rutile SnO2 [No. 136], gallium–hydrogen complex (Ga_Sn–H_i), charge +1, spin 1/2, about C1 symmetry, nucleus: Sn with 6 O at 2.03 to 2.22 Å, 4.9 Å from the atom with the most spin by HSE06 (remark: the isotropic part lacks core polarization) → principal ¹¹⁹Sn hyperfine value (smallest in size) 11.5 MHz, principal ¹¹⁹Sn hyperfine value (middle in size) 13.3 MHz, principal ¹¹⁹Sn hyperfine value (largest in size) 13.4 MHz